First-principles data

Mn2NiIn (F-43m) / r2SCAN meta-GGA / enthalpy of formation: -0.10 eV/atom
Li2Ba3I8 (C2/m) / r²SCAN+rVV10 / enthalpy of formation: -1.77 eV/atom
AlNaP2O7 (#14) / r2SCAN meta-GGA / enthalpy of formation: -2.69 eV/atom
C11H10N4O (#41) / r²SCAN+rVV10 / enthalpy of formation: -0.10 eV/atom
OsInBaO6 (#149) / r2SCAN meta-GGA / enthalpy of formation: -1.75 eV/atom
ScY3La4S8 (#166) / r2SCAN meta-GGA / enthalpy of formation: -2.32 eV/atom
Au3MgSc2 (#164) / r2SCAN meta-GGA / enthalpy of formation: -0.81 eV/atom
Tl6SeO12 (R-3) / r2SCAN meta-GGA / enthalpy of formation: -0.75 eV/atom